Calculated properties

Compound; Symmetry; System; Theory; Remark; Result
MgCd2SSe2; Cmc2_1; -; HSE06 hybrid DFT; -; calculated bandgap 2.40 eV
HfSiC2; Pmc2_1; (010) facet, 12.4-Å-thick slab; DFT (PBEsol); -; surface energy γ 2.11 J/m^2
Nb8Ge; Fmmm; (100) surface, 9.2 Å film; HSE06 hybrid DFT; doubtful: it includes the strain energy of another functional's geometry; surface energy γ 2.22 J/m^2
Zr4P3S; R-3m; -; optPBE-vdW; -; DOS near E_F (about ±0.4 eV) 0.478 states/eV per atom
CrF5 (chromium(V) fluoride); Pbcm; Cl at the F position (ClF) (site 3 of 4), substituted fraction x = 1/20; B1WC; -; "calculated electronic gap between occupied and empty levels 1.984 eV; net μ_spin per cell 4 μB; maximum site-projected spin moment 1.139 μB"
Ce2Fe12P7; P-6; Se substituting for P (site 1 of 3), 1 in 14; DFT (PBEsol); -; "lattice parameter a 8.949 Å; c-axis lattice parameter 3.593 Å; mean distance between the dopant and its 3 nearest neighbours 2.159 Å; ΔV_atom/V_atom 1.185 %"
CsY2F7; Cmmm; neutral vacancy on the F sublattice (VF) (site 1 of 3), 40-atom cell, μ_i = μ_i(pure element); DFT (PBEsol); -; formation energy 6.52 eV
Sn2S3Te; Pm; Bi at the Sn position (BiSn) (site 2 of 4), substituted fraction x = 1/8; r²SCAN+rVV10; -; ΔE_sub 0.92 eV
TaTe2Br2; C2/m; (010) facet, 12.5-Å-thick slab; HISS; -; work function 6.13 eV
Sr5Ga9; C2/m; neutral vacancy on the Sr sublattice (VSr) (18-fold site), supercell of 42 atoms, under strontium-rich conditions; DFT (PBEsol); -; formation energy 1.46 eV
Ca2Ni3ZnSi4; P-4m2; neutral vacancy on the Si sublattice (VSi) (site 3 of 3), 30-atom cell, μ_i = μ_i(pure element); DFT-LDA; doubtful: it includes the strain energy of another functional's geometry; formation energy 2.27 eV
Mo3Se3I; R-3; neutral I vacancy, 28-atom cell; r2SCAN meta-GGA; -; "mean radial displacement of the defect's first coordination shell (positive outward) 0.061 Å; largest host-atom relaxation distance 0.083 Å"
CrIr2; P-62m; (10-10) facet, 6.2-Å-thick slab; r2SCAN meta-GGA; -; "DOS near E_F (about ±0.2 eV) 0.978 states/eV per atom; spin polarisation near the Fermi level 39.83 %; maximum site-projected spin moment 3.168 μB"
Ca4IrCu; C2/c; (001) facet, 5.3-Å-thick slab; r2SCAN meta-GGA; -; "average nearest-neighbor distance 2.780 Å; extent of the slab's atomic coordinates along the surface normal 4.351 Å; shortest nearest-neighbor distance 2.488 Å"
Nb14WZn; P4/mmm; -; HSE06 hybrid DFT; -; DOS near E_F (about ±0.4 eV) 0.861 states/eV per atom
K2NaRhF6; Fm-3m; (110) facet, 8.9-Å-thick slab; DFT (PBEsol); -; surface energy γ 0.45 J/m^2
FeCo3B4; Cm; -; DFT (PBEsol); -; E_f -0.45 eV atom⁻¹
Fe4CoPd2Ni; P4mm; -; DFT (PBEsol); -; "second-order elastic constant C13 180.1 GPa; second-order elastic constant C33 277.8 GPa; second-order elastic constant C44 119.3 GPa; maximum site-projected spin moment 2.915 μB; polycrystalline Poisson's ratio ν (Hill average) 0.320; longitudinal wave velocity of the polycrystalline aggregate 5.749 km s⁻¹"
Mn3Ge; P6_3/mmc; Ag at the Ge position (AgGe), 16.7% Ag-doped; r2SCAN meta-GGA; -; "DOS near E_F (about ±0.4 eV) 0.740 states/eV per atom; spin polarisation near the Fermi level -43.98 %; net μ_spin per cell 66.3 μB; maximum site-projected spin moment 3.827 μB"
YSn3; -; (111)-cut slab, approximately 11 Å thick, with Pd on the outermost Sn sites; DFT (PBEsol); -; "average nearest-neighbor distance 2.783 Å; thickness between the outermost atoms 7.854 Å; distance from a substituted site to the nearest host atom in the film 2.735 Å"
RbCaBrI2; P2_1/m; (010) facet, 6.9-Å-thick slab; r2SCAN meta-GGA; -; electron affinity (EA) 2.22 eV
Sr5O4; I4/m; Ca at the Sr position (CaSr) (5-fold site), substituted fraction x = 1/20; HSE06 hybrid DFT; -; "calculated largest gap near E_F 2.457 eV; calculated electronic gap between occupied and empty levels 0.563 eV"
SrAuAl; Pnma; -; DFT (PBEsol); -; DOS near E_F (about ±0.4 eV) 0.486 states/eV per atom
CsNiCl3-type rubidium cobalt trichloride; -; (11-20) facet, 6.9-Å-thick slab; r2SCAN meta-GGA; -; surface energy γ 0.18 J/m^2
NaC; Immm; (010) surface, 13.5 Å film; HSE06 hybrid DFT; -; calculated E_g (direct) 4.396 eV
Ti2InN; R-3m; (11-20) facet, 7.7-Å-thick slab; DFT-LDA; doubtful: it includes the strain energy of another functional's geometry; surface energy γ 2.18 J/m^2
YMo2W2Cu3O12; C2/m; -; PBEsol+DMFT; -; "largest long-lived d-shell local moment in the paramagnetic state 2.498 μB; largest instantaneous d-shell magnetic moment 2.745 μB"
MnAsS4; -; Si at the As position (SiAs) in a sheet, substituted fraction x = 1/6; DFT (PBEsol); -; "DOS near E_F (about ±0.4 eV) 0.248 states/eV per atom; spin polarisation near the Fermi level -54.75 %; net μ_spin per cell 13.01 μB; maximum site-projected spin moment 2.326 μB"
IrRhPd; P-3m1; (10-10) surface, 7.0 Å film; DFT (PBEsol); -; surface energy γ 2.62 J/m^2
Sr2FeNiO6; Fm-3m; neutral O vacancy, 40-atom cell; HSE06 hybrid DFT; -; maximum site-projected spin moment 3.333 μB
MgZr2As2; P4/mbm; (101) facet, 12.8-Å-thick slab; r2SCAN meta-GGA; -; DOS near E_F (about ±0.2 eV) 0.487 states/eV per atom
Ta3Ir5; Pbam; -; HSE06 hybrid DFT; -; DOS near E_F (about ±0.4 eV) 0.507 states/eV per atom